Computed values

According to ωB97M-V/C-PCM//B3LYP-D4 with no outer waters, the aqueous equilibrium [Zr(OH)4(H2O)2] + C5H2F6O2 ⇌ [Zr(C5HF6O2)(OH)3(H2O)] + 2 H2O (ligand, in any protonation state: hexafluoroacetylacetonate) (remark: not checked against measurements, and ωB97M-V/SMD's mean absolute error on binding constants is 9.3 log units) has a decadic logarithm of K_eq at 25 °C of 10.4.
At the HSE06 hybrid DFT level, interstitial hydrogen in amorphous indium gallium magnesium oxide (In:Ga:Mg = 1:1:1) (site-averaged) (remark: a learned potential made the glass; not checked against measurements; some of its traps are shallow in r2SCAN, and may ionise in a larger cell) shows a total energy of the O–H configuration with two electrons trapped nearby minus that of the hydride, both at charge -1 of -0.51 eV.
According to RPBE on r2SCAN geometries, a Sn-on-N substitution (Sn_N) in V2N (P-31m, No. 162) (lowest-energy inequivalent site, rich limits bounded by the elemental phases or spontaneous vacancy formation, competing compounds not considered) (remark: not checked against measurements) has a solution energy of Sn under V-rich conditions, relative to bulk Sn of 5.85 eV and a solution energy of Sn under N-rich conditions, relative to bulk Sn of 8.40 eV.
At the binary-encounter-Bethe (BEB) theory on G0W0 levels//ωB97X-D3(BJ) level, gaseous GaMe(nBu) (name: butyl(methyl)gallium) (remark: this method missed its lab check) shows a σ_max (total electron-impact ionization) of 18.9 Å².
At the CCSD(T)//ωB97X-D3(BJ) level, cleavage of the MoCl4–OH bond in gas-phase MoCl4(OH) (remark: not checked against measurements; some of this molecule's thresholds have a large triples correction) shows an energy required to break the bond at T = 0 K of 2.57 eV.
According to HSE06 ΔSCF on r2SCAN+rVV10 geometries, a C atom (bonded to 3 H and C; C-C 1.54 Å; one of 2 alike) of intact adsorbed AlEt3 on F-terminated m-HfO2(-111) (18.3 F nm⁻²) (0.76 nm⁻² coverage) (remark: not checked against measurements; the surface is metastable, as it has a lower form; partly dissociated, with a bond stretched by over 18%; a bond of the surface opens) has a C 1s CLS (zero at C attached to 3 H and C in gas-phase AlEt3) of 0.00 eV.
According to r2SCAN+rVV10, an O vacancy near the interface of HfO2/SiO2 on Si0.5Ge0.5(001) strained to Si (0.3 Å into the Si0.5Ge0.5 from interface 1, the upper (001) face of Si0.5Ge0.5 against SiO2, total charge 0, reaction: Si-Si + HF → Si-F + H-Si) (remark: one path at one site in one model; an end point may not be fully relaxed; the path dips below its start; not checked against measurements) has an initial-state energy relative to the isolated neutral site and gas-phase HF of 0.15 eV.
According to r2SCAN+rVV10, the etch reaction CuO(s) + 2 HCl(g) + TMEDA(g) → CuCl2(TMEDA)(g) + H2O(g) (TMEDA = tetramethylethylenediamine) of CuO (bulk) (P21/c) (remark: r2SCAN+rVV10 distorts this crystal's cell) has an overall ΔE per removed atom of -1.37 eV.
According to r2SCAN+rVV10//rev-vdW-DF2, the surface reaction Si2H6* → SiH3SiH2* + H* over PtSi(011), Si-terminated, axes b < a < c, with a preadsorbed Pt density of 17.7 per nm² (in-plane cell area 1.58 nm²) (remark: the same calculation in rev-vdW-DF2 missed its lab check on clean surfaces' barriers; no saddle, as the path falls straight to the products; a reactant or product has no intact minimum) has a highest energy on the proposed pathway, relative to the vapor-phase reactant of -0.43 eV.
At the r2SCAN ΔSCF on r2SCAN+rVV10 geometries level, a C atom (bonded to 2 H, C and Al; C-C 1.54 Å, C-Al 1.98 Å) of intact adsorbed AlEt3 on pristine (-111) facet of m-ZrO2 (0.75 nm⁻² coverage) (remark: its lab check passed, but had no case like this) shows a binding energy E_b of the carbon 1s level with respect to the vacuum level of the surface without adsorbates (calibrated to one measured line) of 287.99 eV.
According to DD-RSH-CAM, a K-on-Zr substitution (KZr) in HfZrO4 (Cmmm, No. 65) has a (+1/0) level relative to the valence band maximum of 1.76 eV, a (+1/0) level's depth below the conduction band minimum of 4.76 eV, a (0/−2) level relative to the valence band maximum of 1.82 eV, a (0/−2) level's depth below the conduction band minimum of 4.70 eV, a (−2/−3) level relative to the valence band maximum of 1.88 eV and a (−2/−3) level's depth below the conduction band minimum of 4.64 eV.
According to rev-vdW-DF2, H2 on the (111) surface of rhodium precovered with 11.9 fluorine atoms per nm² (in-plane cell area 1.01 nm²) (remark: this method missed its lab check on clean surfaces) has an adsorption energy (negative values indicate binding) of -0.32 eV.
According to r2SCAN meta-GGA, Ca on Ga's site next to a vacancy of Ga in beta-Ga2O3 (C2/m) (on the Ga site with 4 O neighbours at a mean 1.84 Å and the Ga site with 4 O neighbours at a mean 1.84 Å, net spin 4 μB at charge +2 and 3 μB at charge +1, in a metastable form at charge +1) (remark: it has rearranged away from the named sites; one charge is never the lowest (negative U); the same atoms are lower as another defect; the spin is unsure; one charge would lose its carrier to a band; from an extrapolated curve; such values missed their lab check) has a Franck–Condon energy E_FC in final charge state +2, from the ground-state geometry of initial charge state +1 of 0.72 eV and a mean number of phonons emitted (Huang–Rhys factor) on relaxing in charge state +2 from the charge +1 geometry of 18.
At the r2SCAN+rVV10 level, a Ru atom (in HO4Ru; bonded to H and 4 O, and to 2 Si of the surface) of reacted RuO4 (split into HO3Ru (with H from the slab, on Si) and O (on Si)) on Si(110) slab with every first-layer Si singly terminated by H (0.80 nm⁻² coverage) (remark: other products may be lower) shows a ruthenium–hydrogen bond length of 1.54 Å, a shortest Ru–O bond length of 1.99 Å, a maximum bond distance r_max(Ru–O) of 2.46 Å, a minimum adsorbate–substrate bond length d(Ru–Si) of 2.41 Å, a longest Ru–Si bond length to the surface of 2.43 Å and a z coordinate relative to the highest non-hydrogen atom of the slab without adsorbate of 0.1 Å.
According to BEEF-vdW on rev-vdW-DF2 geometries, an ordered monolayer of the phosphonic acid C6H7O3P (R-PO(OH)2 → RPO3H* + ½ H2, R = phenyl) on clean Pd(111) (grafting density 3.81 molecules/nm², 2 per simulation cell) (remark: this kind of calculation missed its lab check; r2SCAN+rVV10's magnetism here may be an artefact; such changes were mostly too negative) has a work function change upon coating of -1.10 eV.
At the r2SCAN+rVV10 with HSE06 band edges level, N in an interstitial position (N_i) in stibnite Sb2S3 (Pnma, No. 62) (remark: a lower state may be missing; a charge may not be stable) shows a (+4/+3) level relative to the valence band maximum of 0.42 eV and a (+4/+3) level's depth below the conduction band minimum of 1.40 eV.